First-principles data

DFT (PBEsol) gives HfZrCN (space group No. 187) ((0001) in-plane biaxial strain of -3%) (remark: doubtful: it includes the strain energy of another functional's geometry) an energy difference ΔE with respect to the unstrained lattice of 16.18 meV atom⁻¹.
MACE-MPA-0+D3(BJ) (machine-learned potential) predicts that ordered InSe0.75S0.25 (space group No. 156) has an average volume per atom of 30 Å³ per atom.
DFT (PBEsol) gives CaFe2As2 (space group I4/mmm) (on the lattice of CaPd2As2) a mean NN distance of 2.566 Å and an average nearest-neighbor distance at the 4-coordinate Fe site of 2.378 Å.
PBE+D3(BJ) gives ZrCl4 (space group No. 13) (+1.2% [001]/[010] shear strain) a theoretical VBM–CBM gap of 3.6 eV.
GFN1-xTB (tight binding) gives PbSi3C2Ge2 (space group No. 156) (under 6 GPa) (remark: doubtful: the k-mesh, or the interpolation on it, may be too coarse) an average DOS within approximately ±0.2 eV of the Fermi level of 0.201 states/eV per atom.
DFT (PBE) predicts that Se (space group No. 12) (under 0.5 GPa) has a mean carrier speed at the Fermi energy of 5.715 10⁵ m/s.
DFT-LDA predicts that PtCuAl4 (space group No. 123) has an average DOS within approximately ±0.2 eV of the Fermi level of 0.366 states/eV per atom.
MEAM (force field) predicts that PdNi (space group No. 166) (-1% strain applied along the [11-20] axis) has an energy difference ΔE with respect to the unstrained lattice of 0.774 meV atom⁻¹ and a uniaxial stress (+ tensile, − compressive) of -1.928 GPa.
DFT (PBEsol) predicts that ordered Ta1.5Nb0.5O5 (space group No. 6) has a unit-cell edge length a of 3.883 Å, a unit-cell parameter b of 3.839 Å, a lattice parameter c of 12.99 Å, a density ρ of 6.826 g cm⁻³, a mean NN distance of 1.904 Å and a conventional unit cell angle β of 90.09 °.
DFT (PBEsol) gives Cu2CoSnSe4 (space group No. 5) a maximum local spin moment of 2.013 μB.
GW (G₀W₀@LDA) gives cubic perovskite CsCaBr3 a theoretical VBM–CBM gap of 6.4 eV.
r2SCAN meta-GGA gives ordered W0.5Mo0.5 (space group No. 65) ((100) in-plane biaxial strain of +0.8%) an average DOS within approximately ±0.2 eV of the Fermi level of 0.491 states/eV per atom, a mean carrier speed at the Fermi energy of 8.054 10⁵ m/s, an energy difference ΔE with respect to the unstrained lattice of 3.427 meV atom⁻¹ and a mean in-plane stress σ∥ (positive = tensile) of 4.397 GPa.